tetragonal ordered MgGe0.5Si0.5N2 in No. 82, at 5 GPa / PBEsol / ε(0): 9
CdI2-type HfS2 / PBE+D3(BJ) / ε(0): 30 [experiment: static permittivity = 23.1 (CdI2 type, in the basal plane, 298 K, infrared reflectance)]
tetragonal B2Te5 in No. 87 / r²SCAN+D4 (remark: doubtful) / ε(0): 22
tetragonal RbInS2 in No. 140 / r2SCAN / ε(0): 8